Within DFT (r2SCAN), chromium zinc germanide (Cr2ZnGe) [P4/mmm] is found to have a density of 6.79 g/cm³, an energy above competing phases of 60 meV/atom, a cohesive energy of 3.07 eV/atom and a states at Fermi level of 0.31 per eV per atom.